Simulation summary

compound & space group & theory & low-frequency dielectric constant \\
\hline
Zr2SnO6 & P-31m & B3LYP & 24.5 \\